Crystal  Space group  Case  Theory  Remark  Result
cubic Cl2Pb  No. 225  neutral interstitial Cl, 24-atom cell  rVV10  -  M_tot per cell 1 Bohr magnetons; maximum atom-resolved spin moment 0.355 Bohr magnetons
hexagonal Mo3Se6Te2W  No. 187  P-on-Te substitution, 1 in 6  r2SCAN+D3(BJ)-ATM  doubtful: the moment doesn't fit the electron count, so bands are partly filled on this k-mesh  M_tot per cell 0.866 Bohr magnetons; maximum atom-resolved spin moment 0.132 Bohr magnetons
rhombohedral AsGa4P3  No. 160  neutral Ga-site vacancy (site 5 of 8), 48-atom cell  r2SCAN  doubtful  M_tot per cell 0.972 Bohr magnetons
monoclinic Al4GaInSb6  No. 6  neutral Ga-site vacancy, 48-atom cell  LDA  doubtful  M_tot per cell 0.000 Bohr magnetons; maximum atom-resolved spin moment 0.000 Bohr magnetons